Simulation summary

Calculations on an adatom of C on free-standing monolayer 2H-MoS2 with rev-vdW-DF2 (remark: the same atoms are lower as another defect; such values missed their lab check) yield an acceptor ionization energy (0/-) of 1.83 eV, a transition level ε(0/-) measured down from the CBM of -0.10 eV and an ε(0/-1) − E_vac of -4.33 eV.
Calculations on C incorporated on the S sublattice in hawleyite (cadmium sulfide) with HSE (remark: a charge may not be stable) yield a transition level ε(-/2-) measured from the VBM of 1.99 eV and a transition level ε(-/2-) measured down from the CBM of 0.11 eV.
With HSE, we obtain for interstitial Ru in o-hafnium oxide (Pca2₁, #29) (remark: a lower state may be missing; less sure for a partly filled d or f shell; the host's gap may be too narrow; this method missed its lab check) a transition level ε(4+/3+) measured from the VBM of 0.80 eV, a transition level ε(4+/3+) measured down from the CBM of 5.27 eV, a transition level ε(3+/2+) measured from the VBM of 1.75 eV, a transition level ε(3+/2+) measured down from the CBM of 4.32 eV, a transition level ε(0/2-) measured from the VBM of 4.86 eV and a transition level ε(0/2-) measured down from the CBM of 1.22 eV.
Calculations on a complex of a missing O atom and interstitial H in beta-gallium oxide (3-fold Ga-coordinated O site, mean distance 1.91 Å, total magnetic moment 1 μB for q = +2 and 0 μB for q = +1, metastable configuration for q = +1) with HSE (remark: one charge is never the lowest (negative U); the pair isn't bound at some charges) yield a transition level ε(2+/+) measured from the VBM of 2.17 eV and a transition level ε(2+/+) measured down from the CBM of 2.04 eV.